Calculated properties

compound & symmetry & case & method & result \\
\hline
MgZrO$_3$ & R3c, #161 & - & the study of doping limits (r2SCAN, against HSE06's band edges) & n-type Fermi-level pinning position below the conduction band edge 0.986 eV; p-type Fermi-level pinning energy above the valence-band maximum 2.22 eV \\
As$_4$S$_3$ & R$\bar{3}$m, #166 & (11$\bar{2}$6) slab & r2SCAN+D4 & surface formation energy 0.45 J/m2 \\
YPdAg2 & I4/mmm & (110) surface & r2SCAN & vacuum work function 4.00 eV \\
perovskite-type YRh$_3$B & - & (211) slab & r2SCAN & vacuum work function 4.01 eV \\